Compound  Symmetry  Case  Functional  Remark  Formation enthalpy [eV]
orthorhombic Mg9Sr3Zn2  Immm, no. 71  neutral Mg-on-Zn antisite (Mg_Zn), 42-site supercell, all Δμ = 0 relative to the elemental phases  SevenNet-0 (machine-learned potential)  -  0.31
YZnRhGe2  I-4m2  neutral Zn vacancy, 25-atom cell, from the pure elements  r2SCAN  -  0.54
tetragonal CaIrRuSi2  I-4m2, no. 119  neutral Si-on-Ru antisite (Si_Ru), 25-site supercell, all Δμ = 0 relative to the elemental phases  r2SCAN-L  doubtful: it includes the strain energy of another functional's geometry  2.18
hexagonal Cu3Pd  P6_3/mmc, no. 194  neutral interstitial N (N_i), 24-site supercell, μ_Pd at the Pd-rich limit  MACE-MPA-0 (machine-learned potential)  -  1.74
SrH2S2  P-3m1  neutral H vacancy, 45-atom cell, from the pure elements  SCAN+rVV10  doubtful: it includes the strain energy of another functional's geometry  1.65
tetragonal AgBiCu2F8  I422, no. 97  neutral Ag-on-Cu antisite (Ag_Cu), 24-site supercell, all Δμ = 0 relative to the elemental phases  r2SCAN  -  1.60
Sr2Ca6IrPd  Fm-3m  neutral Pd interstitial, 30-atom cell, from the pure elements  r2SCAN+SOC  doubtful: it includes the strain energy of another functional's geometry  -0.84
rhombohedral As2BaCa2O8  R-3, no. 148  neutral vacancy on the O sublattice (V_O) (2-fold site), 26-site supercell, all Δμ = 0 relative to the elemental phases  optB88-vdW  doubtful: it includes the strain energy of another functional's geometry  2.41